DFT results

| formula | space group | functional | result |
|---|---|---|---|
| ZrSe$_{2}$ (zirconium diselenide) | P6$_{3}$mc | r²SCAN+rVV10 | 298 K rms displacement ⟨u_c²⟩^(1/2) of zirconium atoms 0.120 Å; r.m.s. amplitude of thermal vibration of Zr transverse to the c-axis at T = 298 K 0.083 Å; 298 K rms displacement ⟨u_c²⟩^(1/2) of selenium atoms 0.089 Å; r.m.s. amplitude of thermal vibration of Se transverse to the c-axis at T = 298 K 0.086 Å |
| LuO$_{19}$Ta$_{7}$ | P$\bar{6}$c2 | DFT (r2SCAN) | 298 K rms displacement ⟨u_c²⟩^(1/2) of lutetium atoms 0.125 Å; r.m.s. amplitude of thermal vibration of Lu transverse to the c-axis at T = 298 K 0.076 Å; 298 K rms displacement ⟨u_c²⟩^(1/2) of tantalum atoms 0.058 Å; r.m.s. amplitude of thermal vibration of Ta transverse to the c-axis at T = 298 K 0.064 Å; 298 K rms displacement ⟨u_c²⟩^(1/2) of oxygen atoms 0.085 Å; r.m.s. amplitude of thermal vibration of O transverse to the c-axis at T = 298 K 0.083 Å |
| Al$_{2}$CaMg$_{2}$N$_{4}$ | Cm | DFT (r2SCAN) | RMS atomic displacement (Ca, a axis, 298 K) 0.082 Å; r.m.s. amplitude of vibration of calcium parallel to the b axis at 298 K 0.085 Å; 298 K rms displacement ⟨u_c²⟩^(1/2) of calcium atoms 0.076 Å; RMS atomic displacement (Mg, a axis, 298 K) 0.074 Å; r.m.s. amplitude of vibration of magnesium parallel to the b axis at 298 K 0.066 Å; 298 K rms displacement ⟨u_c²⟩^(1/2) of magnesium atoms 0.074 Å |
| La$_{4}$O$_{4}$Se$_{3}$ | Amm2 | DFT (r2SCAN) | RMS atomic displacement (Se, a axis, 298 K) 0.127 Å; r.m.s. amplitude of vibration of selenium parallel to the b axis at 298 K 0.093 Å; 298 K rms displacement ⟨u_c²⟩^(1/2) of selenium atoms 0.095 Å |
| AlGaMnSe$_{4}$ | I$\bar{4}$ | r²SCAN+rVV10 | 298 K rms displacement ⟨u_c²⟩^(1/2) of manganese atoms 0.127 Å; r.m.s. amplitude of thermal vibration of Mn transverse to the c-axis at T = 298 K 0.112 Å; 298 K rms displacement ⟨u_c²⟩^(1/2) of gallium atoms 0.104 Å; r.m.s. amplitude of thermal vibration of Ga transverse to the c-axis at T = 298 K 0.103 Å; 298 K rms displacement ⟨u_c²⟩^(1/2) of aluminum atoms 0.098 Å; r.m.s. amplitude of thermal vibration of Al transverse to the c-axis at T = 298 K 0.110 Å |
| Cl$_{4}$OsSc$_{4}$ | C2/c | DFT (r2SCAN) | RMS atomic displacement (Cl, a axis, 298 K) 0.108 Å; r.m.s. amplitude of vibration of chlorine parallel to the b axis at 298 K 0.105 Å; 298 K rms displacement ⟨u_c²⟩^(1/2) of chlorine atoms 0.107 Å |
| MnSbSe$_{4}$ | P2/m | r²SCAN+rVV10 | RMS atomic displacement (Se, a axis, 298 K) 0.116 Å; r.m.s. amplitude of vibration of selenium parallel to the b axis at 298 K 0.103 Å; 298 K rms displacement ⟨u_c²⟩^(1/2) of selenium atoms 0.106 Å |
| AgCuIn2Te4 | I-42m | r²SCAN+rVV10 | 298 K rms displacement ⟨u_c²⟩^(1/2) of tellurium atoms 0.119 Å; r.m.s. amplitude of thermal vibration of Te transverse to the c-axis at T = 298 K 0.124 Å |
| BiIn$_{2}$LaTe$_{4}$ | P2/m | r²SCAN+rVV10 | RMS atomic displacement (In, a axis, 298 K) 0.166 Å; r.m.s. amplitude of vibration of indium parallel to the b axis at 298 K 0.154 Å; 298 K rms displacement ⟨u_c²⟩^(1/2) of indium atoms 0.168 Å; RMS atomic displacement (Te, a axis, 298 K) 0.128 Å; r.m.s. amplitude of vibration of tellurium parallel to the b axis at 298 K 0.113 Å; 298 K rms displacement ⟨u_c²⟩^(1/2) of tellurium atoms 0.134 Å |
| juangodoyite C$_{2}$CuNa$_{2}$O$_{6}$ | P2$_{1}$/c | DFT (r2SCAN) | RMS atomic displacement (Na, a axis, 298 K) 0.127 Å; r.m.s. amplitude of vibration of sodium parallel to the b axis at 298 K 0.133 Å; 298 K rms displacement ⟨u_c²⟩^(1/2) of sodium atoms 0.139 Å; RMS atomic displacement (Cu, a axis, 298 K) 0.108 Å; r.m.s. amplitude of vibration of copper parallel to the b axis at 298 K 0.087 Å; 298 K rms displacement ⟨u_c²⟩^(1/2) of copper atoms 0.098 Å |
| Ge$_{10}$Sc$_{11}$ | I4/mmm | DFT (r2SCAN) | 298 K rms displacement ⟨u_c²⟩^(1/2) of scandium atoms 0.084 Å; r.m.s. amplitude of thermal vibration of Sc transverse to the c-axis at T = 298 K 0.084 Å; 298 K rms displacement ⟨u_c²⟩^(1/2) of germanium atoms 0.094 Å; r.m.s. amplitude of thermal vibration of Ge transverse to the c-axis at T = 298 K 0.080 Å |
| BeCs$_{2}$Se$_{2}$ | Cmmm | r²SCAN+rVV10 | RMS atomic displacement (Cs, a axis, 298 K) 0.225 Å; r.m.s. amplitude of vibration of cesium parallel to the b axis at 298 K 0.175 Å; 298 K rms displacement ⟨u_c²⟩^(1/2) of cesium atoms 0.186 Å; RMS atomic displacement (Be, a axis, 298 K) 0.188 Å; r.m.s. amplitude of vibration of beryllium parallel to the b axis at 298 K 0.156 Å; 298 K rms displacement ⟨u_c²⟩^(1/2) of beryllium atoms 0.170 Å |
| Sb$_{3}$Se$_{8}$V | R$\bar{3}$m | r²SCAN+rVV10 | 298 K rms displacement ⟨u_c²⟩^(1/2) of vanadium atoms 0.131 Å; r.m.s. amplitude of thermal vibration of V transverse to the c-axis at T = 298 K 0.085 Å; 298 K rms displacement ⟨u_c²⟩^(1/2) of antimony atoms 0.140 Å; r.m.s. amplitude of thermal vibration of Sb transverse to the c-axis at T = 298 K 0.090 Å; 298 K rms displacement ⟨u_c²⟩^(1/2) of selenium atoms 0.121 Å; r.m.s. amplitude of thermal vibration of Se transverse to the c-axis at T = 298 K 0.107 Å |
| Zn$_{3}$(AsO$_{4}$)$_{2}$·4H$_{2}$O | P$\bar{1}$ | DFT (r2SCAN) | RMS atomic displacement (As, a axis, 298 K) 0.090 Å; r.m.s. amplitude of vibration of arsenic parallel to the b axis at 298 K 0.082 Å; 298 K rms displacement ⟨u_c²⟩^(1/2) of arsenic atoms 0.082 Å; RMS atomic displacement (O, a axis, 298 K) 0.117 Å; r.m.s. amplitude of vibration of oxygen parallel to the b axis at 298 K 0.118 Å; 298 K rms displacement ⟨u_c²⟩^(1/2) of oxygen atoms 0.104 Å |
| AgBiO$_{6}$Sr$_{3}$ | R$\bar{3}$c | DFT (r2SCAN) | 298 K rms displacement ⟨u_c²⟩^(1/2) of silver atoms 0.073 Å; r.m.s. amplitude of thermal vibration of Ag transverse to the c-axis at T = 298 K 0.174 Å; 298 K rms displacement ⟨u_c²⟩^(1/2) of strontium atoms 0.085 Å; r.m.s. amplitude of thermal vibration of Sr transverse to the c-axis at T = 298 K 0.089 Å; 298 K rms displacement ⟨u_c²⟩^(1/2) of bismuth atoms 0.063 Å; r.m.s. amplitude of thermal vibration of Bi transverse to the c-axis at T = 298 K 0.067 Å |
| RbBrO$_{4}$ (rubidium perbromate) | Pnma | DFT (r2SCAN) | RMS atomic displacement (Rb, a axis, 298 K) 0.161 Å; r.m.s. amplitude of vibration of rubidium parallel to the b axis at 298 K 0.200 Å; 298 K rms displacement ⟨u_c²⟩^(1/2) of rubidium atoms 0.170 Å; RMS atomic displacement (Br, a axis, 298 K) 0.159 Å; r.m.s. amplitude of vibration of bromine parallel to the b axis at 298 K 0.171 Å; 298 K rms displacement ⟨u_c²⟩^(1/2) of bromine atoms 0.147 Å |
| GdK$_{3}$O$_{8}$V$_{2}$ | P2$_{1}$/m | DFT (r2SCAN) | RMS atomic displacement (V, a axis, 298 K) 0.085 Å; r.m.s. amplitude of vibration of vanadium parallel to the b axis at 298 K 0.087 Å; 298 K rms displacement ⟨u_c²⟩^(1/2) of vanadium atoms 0.079 Å; RMS atomic displacement (O, a axis, 298 K) 0.134 Å; r.m.s. amplitude of vibration of oxygen parallel to the b axis at 298 K 0.143 Å; 298 K rms displacement ⟨u_c²⟩^(1/2) of oxygen atoms 0.123 Å |
| GaK$_{3}$S$_{3}$ | P2$_{1}$/c | r²SCAN+rVV10 | RMS atomic displacement (K, a axis, 298 K) 0.181 Å; r.m.s. amplitude of vibration of potassium parallel to the b axis at 298 K 0.213 Å; 298 K rms displacement ⟨u_c²⟩^(1/2) of potassium atoms 0.179 Å; RMS atomic displacement (Ga, a axis, 298 K) 0.121 Å; r.m.s. amplitude of vibration of gallium parallel to the b axis at 298 K 0.132 Å; 298 K rms displacement ⟨u_c²⟩^(1/2) of gallium atoms 0.119 Å |
| NZP-type CaHf$_{4}$O$_{24}$P$_{6}$ | - | DFT (r2SCAN) | 298 K rms displacement ⟨u_c²⟩^(1/2) of calcium atoms 0.073 Å; r.m.s. amplitude of thermal vibration of Ca transverse to the c-axis at T = 298 K 0.138 Å; 298 K rms displacement ⟨u_c²⟩^(1/2) of hafnium atoms 0.063 Å; r.m.s. amplitude of thermal vibration of Hf transverse to the c-axis at T = 298 K 0.068 Å; 298 K rms displacement ⟨u_c²⟩^(1/2) of phosphorus atoms 0.078 Å; r.m.s. amplitude of thermal vibration of P transverse to the c-axis at T = 298 K 0.070 Å |
| AlGaN$_{2}$ | Pmc2$_{1}$ | DFT (r2SCAN) | RMS atomic displacement (Ga, a axis, 298 K) 0.056 Å; r.m.s. amplitude of vibration of gallium parallel to the b axis at 298 K 0.056 Å; 298 K rms displacement ⟨u_c²⟩^(1/2) of gallium atoms 0.057 Å; RMS atomic displacement (Al, a axis, 298 K) 0.056 Å; r.m.s. amplitude of vibration of aluminum parallel to the b axis at 298 K 0.056 Å; 298 K rms displacement ⟨u_c²⟩^(1/2) of aluminum atoms 0.058 Å |
| CaCuF4 | I4/mcm | DFT (r2SCAN) | 298 K rms displacement ⟨u_c²⟩^(1/2) of calcium atoms 0.085 Å; r.m.s. amplitude of thermal vibration of Ca transverse to the c-axis at T = 298 K 0.082 Å; 298 K rms displacement ⟨u_c²⟩^(1/2) of copper atoms 0.078 Å; r.m.s. amplitude of thermal vibration of Cu transverse to the c-axis at T = 298 K 0.093 Å; 298 K rms displacement ⟨u_c²⟩^(1/2) of fluorine atoms 0.111 Å; r.m.s. amplitude of thermal vibration of F transverse to the c-axis at T = 298 K 0.107 Å |
| As$_{4}$Cd$_{2}$SiSn | I$\bar{4}$2m | r²SCAN+rVV10 | 298 K rms displacement ⟨u_c²⟩^(1/2) of arsenic atoms 0.101 Å; r.m.s. amplitude of thermal vibration of As transverse to the c-axis at T = 298 K 0.109 Å |
| YMoO3 | Pnma | r²SCAN+U | RMS atomic displacement (O, a axis, 298 K) 0.085 Å; r.m.s. amplitude of vibration of oxygen parallel to the b axis at 298 K 0.106 Å; 298 K rms displacement ⟨u_c²⟩^(1/2) of oxygen atoms 0.090 Å |
| MnNd$_{4}$OSe$_{6}$ | P6$_{3}$mc | DFT (r2SCAN) | 298 K rms displacement ⟨u_c²⟩^(1/2) of neodymium atoms 0.097 Å; r.m.s. amplitude of thermal vibration of Nd transverse to the c-axis at T = 298 K 0.125 Å; 298 K rms displacement ⟨u_c²⟩^(1/2) of manganese atoms 0.118 Å; r.m.s. amplitude of thermal vibration of Mn transverse to the c-axis at T = 298 K 0.119 Å; 298 K rms displacement ⟨u_c²⟩^(1/2) of oxygen atoms 0.089 Å; r.m.s. amplitude of thermal vibration of O transverse to the c-axis at T = 298 K 0.088 Å |
| ZrNCl (zirconium nitride chloride) | R$\bar{3}$m | r²SCAN+rVV10 | 298 K rms displacement ⟨u_c²⟩^(1/2) of zirconium atoms 0.075 Å; r.m.s. amplitude of thermal vibration of Zr transverse to the c-axis at T = 298 K 0.062 Å; 298 K rms displacement ⟨u_c²⟩^(1/2) of nitrogen atoms 0.081 Å; r.m.s. amplitude of thermal vibration of N transverse to the c-axis at T = 298 K 0.071 Å; 298 K rms displacement ⟨u_c²⟩^(1/2) of chlorine atoms 0.087 Å; r.m.s. amplitude of thermal vibration of Cl transverse to the c-axis at T = 298 K 0.095 Å |
| C2H6ClCuSe | P21/c | r²SCAN+rVV10 | RMS atomic displacement (H, a axis, 298 K) 0.263 Å; r.m.s. amplitude of vibration of hydrogen parallel to the b axis at 298 K 0.267 Å; 298 K rms displacement ⟨u_c²⟩^(1/2) of hydrogen atoms 0.252 Å; RMS atomic displacement (Se, a axis, 298 K) 0.160 Å; r.m.s. amplitude of vibration of selenium parallel to the b axis at 298 K 0.135 Å; 298 K rms displacement ⟨u_c²⟩^(1/2) of selenium atoms 0.143 Å |
| Ba2YAlO5 | P21/c | DFT (r2SCAN) | RMS atomic displacement (Al, a axis, 298 K) 0.067 Å; r.m.s. amplitude of vibration of aluminum parallel to the b axis at 298 K 0.067 Å; 298 K rms displacement ⟨u_c²⟩^(1/2) of aluminum atoms 0.069 Å; RMS atomic displacement (O, a axis, 298 K) 0.099 Å; r.m.s. amplitude of vibration of oxygen parallel to the b axis at 298 K 0.107 Å; 298 K rms displacement ⟨u_c²⟩^(1/2) of oxygen atoms 0.103 Å |
| α-nickel pyrophosphate | - | r²SCAN+U | RMS atomic displacement (Ni, a axis, 298 K) 0.068 Å; r.m.s. amplitude of vibration of nickel parallel to the b axis at 298 K 0.067 Å; 298 K rms displacement ⟨u_c²⟩^(1/2) of nickel atoms 0.076 Å; RMS atomic displacement (P, a axis, 298 K) 0.059 Å; r.m.s. amplitude of vibration of phosphorus parallel to the b axis at 298 K 0.062 Å; 298 K rms displacement ⟨u_c²⟩^(1/2) of phosphorus atoms 0.062 Å |
| BaCa$_{2}$O$_{5}$Rh | Immm | DFT (r2SCAN) | RMS atomic displacement (Ba, a axis, 298 K) 0.088 Å; r.m.s. amplitude of vibration of barium parallel to the b axis at 298 K 0.078 Å; 298 K rms displacement ⟨u_c²⟩^(1/2) of barium atoms 0.087 Å; RMS atomic displacement (Ca, a axis, 298 K) 0.079 Å; r.m.s. amplitude of vibration of calcium parallel to the b axis at 298 K 0.074 Å; 298 K rms displacement ⟨u_c²⟩^(1/2) of calcium atoms 0.067 Å |
| α-Mg2V2O7 | P21/c | DFT (r2SCAN) | RMS atomic displacement (Mg, a axis, 298 K) 0.080 Å; r.m.s. amplitude of vibration of magnesium parallel to the b axis at 298 K 0.078 Å; 298 K rms displacement ⟨u_c²⟩^(1/2) of magnesium atoms 0.076 Å; RMS atomic displacement (V, a axis, 298 K) 0.067 Å; r.m.s. amplitude of vibration of vanadium parallel to the b axis at 298 K 0.063 Å; 298 K rms displacement ⟨u_c²⟩^(1/2) of vanadium atoms 0.068 Å |
| La3MgBi5 | P63/mcm | r²SCAN+rVV10 | 298 K rms displacement ⟨u_c²⟩^(1/2) of lanthanum atoms 0.102 Å; r.m.s. amplitude of thermal vibration of La transverse to the c-axis at T = 298 K 0.116 Å; 298 K rms displacement ⟨u_c²⟩^(1/2) of magnesium atoms 0.112 Å; r.m.s. amplitude of thermal vibration of Mg transverse to the c-axis at T = 298 K 0.142 Å; 298 K rms displacement ⟨u_c²⟩^(1/2) of bismuth atoms 0.106 Å; r.m.s. amplitude of thermal vibration of Bi transverse to the c-axis at T = 298 K 0.114 Å |
| Ir$_{3}$ScSi$_{7}$ | R$\bar{3}$c | DFT (r2SCAN) | 298 K rms displacement ⟨u_c²⟩^(1/2) of scandium atoms 0.079 Å; r.m.s. amplitude of thermal vibration of Sc transverse to the c-axis at T = 298 K 0.091 Å; 298 K rms displacement ⟨u_c²⟩^(1/2) of iridium atoms 0.049 Å; r.m.s. amplitude of thermal vibration of Ir transverse to the c-axis at T = 298 K 0.049 Å; 298 K rms displacement ⟨u_c²⟩^(1/2) of silicon atoms 0.067 Å; r.m.s. amplitude of thermal vibration of Si transverse to the c-axis at T = 298 K 0.066 Å |